First-principles data

Formula, Space group, Case, Functional, Result
chromium cobalt nickel boride (Cr4CoNiB4), "Pmmm, No. 47", -, r2SCAN, distance from cobalt to the furthest atom in its first coordination sphere 1.991 angstrom
cobalt nickel silicide (CoNiSi), "Pnma, No. 62", at 5 GPa, r2SCAN, distance from cobalt to the furthest atom in its first coordination sphere 2.627 angstrom; (V − V0)/V0 -2.045 %
CoGePt3Si3, "Pm, No. 6", -1.6% biaxial strain in the (010) plane, r2SCAN, distance from cobalt to the furthest atom in its first coordination sphere 2.968 angstrom; ε⊥ (normal to the (010) plane) 1.770 %
Ta-Co-Cu-Al compound Ta4CoCu3Al4, "Amm2, No. 38", at 20 GPa, r2SCAN, distance from cobalt to the furthest atom in its first coordination sphere 2.816 angstrom; (V − V0)/V0 -8.432 %
titanium cobalt silicide (Ti3Co2Si3), "Cmcm, No. 63", -1.2% uniaxial strain along [010], r2SCAN, distance from cobalt to the furthest atom in its first coordination sphere 2.336 angstrom; average transverse strain 0.354 %
Ni4Co2AuIn3, Pm, +1.5% biaxial strain in the (001) plane, PBEsol, distance from cobalt to the furthest atom in its first coordination sphere 2.970 angstrom; ε⊥ (normal to the (001) plane) -2.098 %
niobium cobalt germanide (NbCoGe), "Pnma, No. 62", +1.5% uniaxial strain along [001], r2SCAN, distance from cobalt to the furthest atom in its first coordination sphere 2.991 angstrom; average transverse strain -0.471 %
hafnium titanium cobalt boride (HfTiCo2B6), "C2/m, No. 12", at 2.5 GPa, r2SCAN, distance from cobalt to the furthest atom in its first coordination sphere 2.266 angstrom; (V − V0)/V0 -0.905 %
Mn-Co-Ni compound Mn3Co2Ni7, "Pmmm, No. 47", -, PBEsol, distance from cobalt to the furthest atom in its first coordination sphere 2.480 angstrom
Mn-Fe-Co compound Mn2FeCo, "Amm2, No. 38", +1% biaxial strain in the (001) plane, r2SCAN, distance from cobalt to the furthest atom in its first coordination sphere 2.494 angstrom; ε⊥ (normal to the (001) plane) -0.739 %
Fe-Co-Mn compound Fe2CoMn3, "P2/m, No. 10", -1.5% biaxial strain in the (010) plane, PBEsol, distance from cobalt to the furthest atom in its first coordination sphere 2.442 angstrom; ε⊥ (normal to the (010) plane) 0.783 %
Co3Ge3PdSi, "Cm, No. 8", -2.4% biaxial strain in the (100) plane, r2SCAN, distance from cobalt to the furthest atom in its first coordination sphere 2.844 angstrom; ε⊥ (normal to the (100) plane) 2.919 %